Computed values

r2SCAN+D3(BJ) predicts that rhombohedral Li1 O3 W1 (space group R-3c, rhombohedral) has a lowest optical phonon at the zone centre (negative if imaginary) of -130.6 cm⁻¹.

r2SCAN meta-GGA gives Li3Ag2CrF8 (space group R-3m) a magnetic moment of 0.21 μB/atom.